triclinic Ti₂ZrHf₃S₄Se₈ (P1) was studied in MACE-MPA-0 (machine-learned potential) (remark: doubtful: it includes the strain energy of another functional's geometry), where its ΔH_mix relative to Hf₂TiS₂Se₄ (C2/m) and Zr₂TiS₂Se₄ (C2/m) equals -0.679 meV per atom.